Computed values

We ran r2SCAN meta-GGA on a neutral Hf interstitial in Hf5Co2Au in I4/mcm (32-atom cell) and found that its maximum atomic displacement in the host lattice is 1.707 Å.

We ran r2SCAN meta-GGA on C_i^{0} in C2Hf5N4V in P3m1 (48-atom supercell) and found that its maximum atomic displacement in the host lattice is 1.266 Å.

When Sr_i^{0} in Pd4Sb4Sr3 in Immm (33-atom supercell) is calculated with r2SCAN meta-GGA, the maximum atomic displacement in the host lattice is 0.678 Å.

We ran r2SCAN meta-GGA on O_i^{0} in AgAlIn4Se8 in P-42m (28-atom supercell) and found that its maximum atomic displacement in the host lattice is 0.427 Å.

We ran r2SCAN meta-GGA on Cs_i^{0} in Cs2IrO6Pd in P-3m1 (30-atom supercell) (remark: not the ground state) and found that its maximum atomic displacement in the host lattice is 1.000 Å.

When H_i^{0} in AsHfMo in P31m (27-atom supercell) is calculated with r2SCAN meta-GGA, the maximum atomic displacement in the host lattice is 0.079 Å.

We ran r2SCAN meta-GGA on C_i^{0} in C3N3Ti4V2 in P3m1 (48-atom supercell) and found that its maximum atomic displacement in the host lattice is 0.644 Å.

When a neutral O interstitial in Ba5InGa2 in I4/mcm (32-atom cell) is calculated with r2SCAN meta-GGA, the maximum atomic displacement in the host lattice is 0.539 Å.

We ran r2SCAN meta-GGA on He_i^{0} in AlCuPt2 in P4/mmm (32-atom supercell) and found that its maximum atomic displacement in the host lattice is 0.531 Å.

When a neutral F interstitial in NaGaGeO4 in I-4 (35-atom cell) is calculated with HSE06 hybrid DFT, the maximum atomic displacement in the host lattice is 0.586 Å.

We ran r2SCAN meta-GGA on a neutral P interstitial in BaRu2AsP in I4mm (25-atom cell) and found that its maximum atomic displacement in the host lattice is 1.744 Å.

We ran r2SCAN meta-GGA on Vac_Sn^{0} in ordered Ta0.5Nb0.5Sn2 in I4/mcm (24-atom supercell) and found that its maximum atomic displacement in the host lattice is 0.907 Å.

We ran r2SCAN meta-GGA on F_i^{0} in ordered CsMg0.5Cd0.5P in P-4m2 (24-atom supercell) and found that its maximum atomic displacement in the host lattice is 0.069 Å.

We ran r2SCAN meta-GGA on H_i^{0} in Cl2Co3O10Se4 in C2/m (38-atom supercell) and found that its maximum atomic displacement in the host lattice is 0.497 Å.

When I_i^{0} in I4Sr in P-1 (30-atom supercell) is calculated with HSE06 hybrid DFT, the maximum atomic displacement in the host lattice is 2.151 Å.

When Li_i^{0} in ordered Si3.5Ge1.5C2 in P1 (28-atom supercell) is calculated with r2SCAN meta-GGA, the maximum atomic displacement in the host lattice is 0.168 Å.

We ran r2SCAN meta-GGA on H_i^{0} in CdSn5Te6 in C2/m (36-atom supercell) and found that its maximum atomic displacement in the host lattice is 0.336 Å.

When W_i^{0} in calcium tungsten oxide in C2/c (24-atom supercell) is calculated with r2SCAN meta-GGA, the maximum atomic displacement in the host lattice is 0.390 Å.

When a neutral H interstitial in RbTlC2O6 in R-3 (30-atom cell) is calculated with HSE06 hybrid DFT, the maximum atomic displacement in the host lattice is 0.626 Å.

We ran r2SCAN meta-GGA on Va_Fe^{0} (site 3 of 3) in Al2Fe3V3 in R3m (32-atom supercell) (remark: doubtful) and found that its maximum atomic displacement in the host lattice is 0.074 Å.

We ran r2SCAN meta-GGA on a neutral Li interstitial in InAl5N5P in Cm (36-atom cell) and found that its maximum atomic displacement in the host lattice is 0.331 Å.

When a neutral Pb interstitial in PbSn4Te5 in C2/m (30-atom cell) is calculated with r2SCAN meta-GGA, the maximum atomic displacement in the host lattice is 3.106 Å.

When a neutral As interstitial in Ba2ZnNAs in P21/m (30-atom cell) is calculated with r2SCAN meta-GGA, the maximum atomic displacement in the host lattice is 1.609 Å.

We ran r2SCAN meta-GGA on Sr_i^{0} in Mg2NSr6 in Fm-3m (36-atom supercell) and found that its maximum atomic displacement in the host lattice is 1.182 Å.

When Vac_O^{0} (site 1 of 4) in ordered Ba0.5Ca0.5SnO3 in Pmn2_1 (40-atom supercell) is calculated with HSE06 hybrid DFT, the maximum atomic displacement in the host lattice is 0.183 Å.

When O_i^{0} in Ta8Zn in I4/mmm (27-atom supercell) is calculated with r2SCAN meta-GGA, the maximum atomic displacement in the host lattice is 0.287 Å.

When a neutral F interstitial in BaOsCoO6 in P312 (27-atom cell) is calculated with r2SCAN meta-GGA, the maximum atomic displacement in the host lattice is 0.431 Å.

When Te_i^{0} in ordered Hf0.5Zr0.5TaTe4 in P-3m1 (36-atom supercell) is calculated with r2SCAN+D3(BJ), the maximum atomic displacement in the host lattice is 0.963 Å.

When a neutral H interstitial in CaInGaF6 in P312 (27-atom cell) is calculated with HSE06 hybrid DFT, the maximum atomic displacement in the host lattice is 2.030 Å.

When a neutral C interstitial in PtAg15 in P-6m2 (32-atom cell) is calculated with DFT (PBEsol) (remark: doubtful: the cell, or its vacuum, may be too small for this result), the maximum atomic displacement in the host lattice is 0.800 Å.

We ran r2SCAN+D3(BJ) on O_i^{0} in SSeZr in P6_3mc (24-atom supercell) and found that its maximum atomic displacement in the host lattice is 1.293 Å.

We ran DFT (PBEsol) on Cl_i^{0} in AlClH4Na2O4 in P4/nmm (48-atom supercell) and found that its maximum atomic displacement in the host lattice is 1.192 Å.